According to DFT (PBEsol), Li2Na2KRb3Te4 (Fmm2) has a K2NaLiTe2–Rb2NaLiTe2 mixing energy (P-4m2 endmembers as reference) of 1.659 meV atom⁻¹. At the DFT (r2SCAN) level, RbKNaLiTe2 (Pmm2) shows a K2NaLiTe2–Rb2NaLiTe2 mixing energy (P-4m2 endmembers as reference) of 3.414 meV atom⁻¹.